DFT results

Compound; Symmetry; System; Functional; Result
PrAg₂Ga₂; #139; -; PET-OMat-S (machine-learned potential); minimum optical phonon frequency ω_min at the Γ point (imaginary modes negative) 60.41 cm^-1
scandium orthoniobate; #65; -1.6% uniaxial deformation along [100]; DFT (PBEsol); "minimum optical phonon frequency ω_min at the Γ point (imaginary modes negative) -137.4 cm^-1; mean electronic dielectric constant ε∞ 5.815; mean long-wavelength refractive index 2.411"
Nb₆Pd₃Au; #38; -; DFT (PBEsol); minimum optical phonon frequency ω_min at the Γ point (imaginary modes negative) 46.91 cm^-1
C₂H₄As₄; #9; -; rVV10; minimum optical phonon frequency ω_min at the Γ point (imaginary modes negative) 22.75 cm^-1
TiAuAg; #107; -; MACE-MPA-0 (machine-learned potential); minimum optical phonon frequency ω_min at the Γ point (imaginary modes negative) 130.0 cm^-1
CsNaGeF₆; #149; -; PET-MAD-S 1.6 (machine-learned potential); minimum optical phonon frequency ω_min at the Γ point (imaginary modes negative) 48.45 cm^-1
SrAlGeH; P3m1; -; SevenNet-0 (machine-learned potential); minimum optical phonon frequency ω_min at the Γ point (imaginary modes negative) 83.13 cm^-1
CdHf₂Mo; #123; -; PET-MAD-S 1.6 (machine-learned potential); minimum optical phonon frequency ω_min at the Γ point (imaginary modes negative) 87.30 cm^-1
BeCu3O4; P-43m; -; HSE03+SOC; minimum optical phonon frequency ω_min at the Γ point (imaginary modes negative) -67.82 cm^-1
IrCu5; P4/mmm; -; DFT (PBEsol); minimum optical phonon frequency ω_min at the Γ point (imaginary modes negative) 79.05 cm^-1
Y₃NbO₇; #62; -; MACE-MPA-0+D3(BJ) (machine-learned potential); minimum optical phonon frequency ω_min at the Γ point (imaginary modes negative) 31.83 cm^-1
Ti2TaNbNi2Al10; I4/mmm; -; DFT (PBEsol); minimum optical phonon frequency ω_min at the Γ point (imaginary modes negative) 77.69 cm^-1
ordered ScP₀.₅Sb₀.₅; #194; -; HSE06 hybrid DFT; minimum optical phonon frequency ω_min at the Γ point (imaginary modes negative) 79.97 cm^-1
Ti₄Mn; #87; -; DFT (PBEsol); minimum optical phonon frequency ω_min at the Γ point (imaginary modes negative) 75.97 cm^-1
VCr₇; #123; -; DFT (PBEsol); minimum optical phonon frequency ω_min at the Γ point (imaginary modes negative) 192.6 cm^-1
Ba₂SrPbTe₄; #10; -; DFT (PBEsol); minimum optical phonon frequency ω_min at the Γ point (imaginary modes negative) 35.90 cm^-1
Al₆AsSb₅; #25; -; DFT (PBEsol); minimum optical phonon frequency ω_min at the Γ point (imaginary modes negative) 47.82 cm^-1
MnCo5Zn6; Cmmm; -; PET-OMat-S (machine-learned potential); minimum optical phonon frequency ω_min at the Γ point (imaginary modes negative) 13.37 cm^-1
NbCo₃Si₅; #119; -; PET-OMat-S (machine-learned potential); minimum optical phonon frequency ω_min at the Γ point (imaginary modes negative) 106.8 cm^-1
NbMnPtAl; F-43m; -; MACE-MPA-0 (machine-learned potential); minimum optical phonon frequency ω_min at the Γ point (imaginary modes negative) 127.9 cm^-1
NbMoAgAl₅; #25; -; DFT (PBEsol); minimum optical phonon frequency ω_min at the Γ point (imaginary modes negative) 110.5 cm^-1
Sc₄RuPd₂Zn; #166; -; HSE06 hybrid DFT; minimum optical phonon frequency ω_min at the Γ point (imaginary modes negative) 90.86 cm^-1
MnFe2PdNi2; P4mm; -; MACE-MPA-0 (machine-learned potential); minimum optical phonon frequency ω_min at the Γ point (imaginary modes negative) 85.44 cm^-1
MnIn₂; #123; -; optPBE-vdW; minimum optical phonon frequency ω_min at the Γ point (imaginary modes negative) 73.42 cm^-1